DFT results

1. Mn1 Pd5 Sb1 (P4/mmm, no. 123): r²SCAN theoretical E_g 0.0 eV
2. InGaAl8As4P6 (Pm): PBEsol (remark: doubtful) electron effective mass 0.34 mₑ
3. Co4 Hf1 In4 Pt4 Zr3 (P4̄3m, no. 215), spins tetrahedral: LDA magnetic moment 0.0 μB per atom
4. ordered In₀.₆Ga₀.₄Sb (I4̄m2, no. 119): PBEsol wavenumber of the lowest-lying optical phonon at the Brillouin zone centre (negative if imaginary) 32.89 1/cm
5. O10 Sr4 Zr3 (I4/mmm, no. 139): M05-2X theoretical E_g 8.2 eV
6. Co1 Ir1 Mg1 Sn1 (F4̄3m, no. 216): revTPSS magnetic moment 0.1 μB per atom
7. Co1 Ir1 Ti2 (R3̄m, no. 166): PBEsol ΔH_f -0.7 eV atom⁻¹
8. Cr4 Ta1 W4 (I4/mmm, no. 139), at 6 GPa: r²SCAN+rVV10 DOS near E_F (about ±0.2 eV) 0.491 states/eV per atom